{"compound": "Ta13Mo3", "space_group": "Amm2", "system": "neutral Mo vacancy (next to 1 Mo and 7 Ta), 32-atom cell", "method": "DFT-r2SCAN", "mean outward shift of the defect site's first shell of neighbours [Å]": -0.076, "largest shift of a host atom [Å]": 0.112}